Computed values

1. cubic SrCaOsH6 (#216): r²SCAN+SOC ΔH_mix relative to Sr2OsH6 (Fm-3m) and Ca2OsH6 (Fm-3m) 11.77 meV per atom